Computed values

TASK on r2SCAN+rVV10 geometries gives an MFM capacitor at 0 V (ferroelectric: Pca21 Hf$_{0.5}$Zr$_{0.5}$O$_2$ (111), both electrodes: Pt (111)) (6 cation planes thick, ordered alloy, fcc Pt strained to fit the film, abrupt single-domain model, polarization counted from cubic fluorite, with 1 O added for each outermost cation at its top interface, polarized toward the top interface) (remark: not checked against measurements; an electrode reconstructed; an electrode reconstructed in the reference capacitor) a top-contact Schottky barrier for electrons minus that of the stoichiometric contact of 1.10 eV.

PBEsol on r2SCAN+rVV10 geometries predicts that an orthorhombic (Pca2_1) HfO$_2$(001) ferroelectric capacitor with Ti-terminated TiN(111) electrodes at zero bias (8 cation planes thick, rock-salt TiN strained to fit the film, abrupt single-domain model, polarization counted from cubic fluorite, with 1/2 O removed and 1/2 F added for each outermost cation at its top interface, polarized toward the top interface) (remark: not checked against measurements) has a top-contact Schottky barrier for electrons minus that of the stoichiometric contact of -0.24 eV.

TASK on r2SCAN+rVV10 geometries gives a shorted FeCAP made of (001)-oriented Pca21 Hf$_{0.5}$Zr$_{0.5}$O$_2$ and Mo(110) electrodes (8 cation planes thick, ordered alloy, bcc Mo strained to fit the film, abrupt single-domain model, polarization counted from cubic fluorite, with 1 O added for each outermost cation at its top interface, polarized toward the top interface) (remark: not checked against measurements) a top-contact Schottky barrier for electrons minus that of the stoichiometric contact of 0.09 eV.

RPBE on r2SCAN+rVV10 geometries predicts that an orthorhombic (Pca2_1) Hf$_{0.5}$Zr$_{0.5}$O$_2$(001) ferroelectric capacitor with Ti-terminated TiN(111) electrodes at zero bias (8 cation planes thick, ordered alloy, rock-salt TiN strained to fit the film, single domain, polarization counted from cubic fluorite, with Sn in place of all the outermost cations at its top interface, polarized toward the top interface) (remark: not checked against measurements; an interface reacted; the reference film became distorted at an interface) has a top-contact Schottky barrier for electrons minus that of the stoichiometric contact of 1.31 eV.